Simulation summary

When Cs adsorbed on free-standing single-layer 2H-WSe$_2$ is calculated with r2SCAN+rVV10 (remark: depends on the cell's size; not checked against measurements), the binding energy of the free neutral atom to the sheet (positive if bound) is 1.58 eV.
We ran HSE06 hybrid DFT on a single Ti adatom on a free-standing 2H-WS$_2$ monolayer biaxially strained by −2% (compressive) (remark: the same atoms are lower as another defect; not checked against measurements) and found that its binding energy of the free neutral atom to the sheet (positive if bound) is 1.19 eV.